Simulation summary

Crystal, Symmetry, Case, Theory, Remark, Result
Au3In4Sn2 (100), "I-4m2, No. 119", 7.0 Å thick film, GGA-PBEsol, doubtful: the cell's symmetry or starting geometry may have kept it from a lower structure, work function 4.3 eV
ZrPt2Se4Te2, Cm, -, rVV10, -, volume 25 Å³/atom
Sc4ZrRu5, "P4/mmm, No. 123", -, HSE, doubtful: it includes the strain energy of another functional's geometry, energy of formation -0.8 eV/atom
MgYbGa4 (11-20), "P-6m2, No. 187", 4.4 Å thick film, HSE, "doubtful: the cells may differ in a second way, such as a distortion that only some of them made, so their differences needn't come from the stated change", work function 3.9 eV
hexagonal perovskite RbCoCl3 (11-20), "P6_3/mmc, No. 194", 13.8 Å thick film, r2SCAN+rVV10, "doubtful: the run may have ended in a false, metastable or unconverged electronic or spin state", electron affinity 4.8 eV
Mg3Cu8Zn, "Cm, No. 8", "Li-on-Cu substitution (Li(Cu)) (site 3 of 4), 1 of 24 replaced", PET-OMat-S (machine-learned potential), -, substitution energy 0.0 eV
SiSn, "Pmna, No. 53", -, r2SCAN+SOC, -, density of states within about 0.4 eV of the Fermi level 0.101 states/eV per atom
Sr2Pb4TeSe5, "C2/m, No. 12", -, HISS, -, hole mass (harmonic mean over directions) 0.278 m_e; energy of mixing from SrPb2Te3 and SrPb2Se3 in the P-3m1 structure -2.393 meV/atom
Ba2Y2O5, C2/m, -, GGA-PBEsol, -, energy of formation -3.2 eV/atom
Mg5PdIn2, I4/mmm, -, GGA-PBEsol, -, energy of formation -0.2 eV/atom
Ti4GaSn (11-20), "P-6m2, No. 187", 9.2 Å thick film, HSE, -, work function 4.5 eV
LaY2In6, "P6/mmm, No. 191", "neutral Y vacancy (V(Y)), 27 atoms per supercell, pure elements as reference", r2SCAN+SOC, doubtful: it includes the strain energy of another functional's geometry, defect formation energy 2.4 eV
Sc2TiSnN, "P4/mmm, No. 123", "Fe-on-Sn substitution (Fe(Sn)), dopant: Fe, 25%", r2SCAN+rVV10, -, density of states within about 0.4 eV of the Fermi level 0.594 states/eV per atom
Li2TiF6, "P-31m, No. 162", "O-on-F substitution (O(F)), dopant: O, 2.78%", GGA-PBEsol, -, net spin moment of the cell 1 μB; largest spin moment on one atom 0.788 μB
CoPt2 (10-10), "P-62m, No. 189", 18.9 Å thick film, GGA-PBEsol, -, net moment 0.9 μB/atom
HfAuAl, P63/mmc, "(11-20) surface, 6.7 Å film", DFT-LDA, doubtful: it includes the strain energy of another functional's geometry, surface energy 2.2 J/m2